First-principles data

* bare Al(111), surface Al atom (bonded to 9 Al, and to Cl of the adsorbate; 0.1 Å above the adsorbate-free surface's top heavy atom) beside reacted Si2Cl6 (split into Cl5Si2 (on Al) and Cl (on Al)), coverage 0.91 per nm²: RPBE ΔSCF on r2SCAN+rVV10 geometries (remark: its lab check passed, but had no case like this; other products may be lower) Al 2p3/2 core-level binding energy relative to EF (calibrated against one experimental peak) 72.99 eV, EB(Al 2p3/2) − EB(substrate Al 2p3/2) 0.34 eV
* wurtzite AlN (space group P63mc), Sc on Al's site next to a vacancy of Al, net spin 2 μB at charge +1 and 3 μB at charge 0, in a metastable form at charge 0: HSE06 (remark: the spin is unsure; may be a broken-symmetry spin state; the pair isn't bound at some charges; such energies were too low in their lab check) vertical transition energy for radiative electron capture, initial charge state +1 4.19 eV, vertical absorption energy for exciting an electron from the defect at charge 0 to the conduction band 5.15 eV, vertical emission energy for radiative capture of a hole by the defect in charge state 0 0.44 eV, vertical excitation energy from the VBM to the defect level, initial charge state +1 1.41 eV
* reaction Rh(EtCp)(cod)* + O* → Rh(cod)* + cyclo[C(CH2CH3)(O)CHCHCHCH]* on Rh(111) precovered with 7.6 O per nm², 1.57 nm² cell, cod: 1,5-cyclooctadiene: optB88-vdW//rev-vdW-DF2 (remark: the same calculation in rev-vdW-DF2 missed its lab check on clean surfaces' barriers; includes a transfer of charge that depends on the cell, and is probably overstated; the layer has a lower arrangement that the search missed; the barrier may be too high, as the path starts above the reactants' lowest state; the layer rearranges into a higher form than its reference, and a lower one may exist; the search may have missed a lower arrangement of the layer; the barrier may be too low, as DFT didn't follow the whole path; a lower path may have been missed; DFT didn't follow the whole path) activation energy relative to the separately adsorbed reactants 2.21 eV
* SiBrN(CH₃)₂ adsorbate on (021)-oriented C49 TiSi₂ terminated by its Si plane (lattice constants a < c < b): rev-vdW-DF2 adsorbate net charge from Bader charge analysis -0.44 e, ΔΦ upon adsorption (1 adsorbate per 1.36 nm²) -0.54 eV, ω_max of the adsorbate (harmonic) 3021 cm^-1
* a free-standing (001) film of 6 cation layers cut from monoclinic (P21/c) ZrO2, 2×1 cell, bare, doped with 2 Nd for Zr and 1 O vacancy per 54 Å² cell, dopants in the second cation layer: r2SCAN+rVV10 (remark: this method missed its lab check; includes a lasting rearrangement of the host; the doped film is only metastable with the dopants in the middle; includes a rearrangement of a face with the dopants in the middle) segregation energy relative to the film midplane, with E_seg < 0 meaning segregation is favourable -0.514 eV per Nd
* gaseous Co(C7H10N2)2(C8H5F3NO)2 (C7H10N2 has SMILES CN(C)c1ccncc1, C8H5F3NO has SMILES [O-]C(=Cc1ccccn1)C(F)(F)F), from the crystal structure (P-1, Z = 1, primitive cell): rev-vdW-DF2 (remark: a free molecule has an imaginary mode) dipole moment 0.00 D
* clean (10-10) surface of β-Si₃N₄, surface Si atom (bonded to 3 N, and to Cl of the adsorbate; 0.3 Å above the adsorbate-free surface's top heavy atom) beside intact adsorbed SiMe3Cl, coverage = 0.76/nm2: HSE06 ΔSCF on r2SCAN+rVV10 geometries (remark: its lab check passed, but had no case like this; at best metastable, as a reacted form is lower) BE(Si 2p3/2) relative to E_vac of the surface prior to adsorption (single-line experimental calibration) 108.33 eV, EB(Si 2p3/2) − EB(substrate Si 2p3/2) 0.90 eV
* bare Cu(111), Ta atom (in Cl4Ta; bonded to 4 Cl, and to 4 Cu of the surface) of the adsorbed product of the step TaCl5 → TaCl4* + Cl*, coverage 1.14 per nm²: RPBE ΔSCF on r2SCAN+rVV10 geometries (remark: not checked against measurements; the product may have lower forms; less sure for a transition metal in a compound) XPS chemical shift of Ta 4f7/2 vs. Ta bonded to 5 Cl in TaCl₅(g) (adsorbate-free surface work function added) -4.53 eV
* C (space group Fd-3m), Be on C's site next to Ge on C's site, in its lowest form at each charge: HSE06 (remark: the pair may not be bound) ΔE_form at ε_vol = -1.5% (hydrostatic), q = -2, EF at VBM 632 meV, ΔE_form at ε_vol = +1.5% (hydrostatic), q = -2, EF at VBM -623 meV, formation energy shift for q = -2 at EF = EV under -2% in-plane biaxial strain on (001), energetically preferred orientation 1195 meV, formation energy shift for q = -2 at EF = EV under +2% in-plane biaxial strain on (001), energetically preferred orientation -1966 meV, strain-induced shift in formation energy for the lowest-energy defect orientation, uniaxial stress along [110], -1% strain, q = -2, EF = E_VBM 249 meV, strain-induced shift in formation energy for the lowest-energy defect orientation, uniaxial stress along [110], +1% strain, q = -2, EF = E_VBM -502 meV
* La/F co-substituted tetragonal Hf₀.₅Zr₀.₅O₂ of space group P42/nmc, with La on 12.5% of cation sites and F on 6.25% of anion sites, zero pressure, one Hf₁₄Zr₁₄La₄O₆₀F₄ SQS: LDA (remark: the same calculation in r2SCAN+rVV10 missed its lab check; the tetragonal cell is distorted, and is tetragonal only on average) one third of the trace of the static dielectric tensor at fixed strain 30.6, smallest principal value of εr^S (static) 25.2, intermediate principal static κ at fixed strain 30.0, largest principal static εr at constant strain 36.8
* wurtzite AlN with In on 8.33% of the cation sites and La on 8.33% of the cation sites, stress-free, one quasi-random Al40In4La4N48 cell, uniform polarization reversal through the layered hexagonal structure: LDA (remark: the same calculation in r2SCAN+rVV10 missed its lab check; real films switch at far lower fields) intrinsic Ec from the steepest slope of the path (forward) 30.7 MV/cm, theoretical intrinsic coercivity from the steepest slope of the polarization-reversal path, backward 29.9 MV/cm
* ZrS₂ (zirconium disulfide) (space group P-3m1, #164), 1T, (0001)[-1100] shear, other stresses relaxed: optB88-vdW (remark: not checked against measurements; the indices depend on the axes' setting, which may be turned 180° about c from the usual one) engineering shear strain γ at the ideal shear strength 12.2 %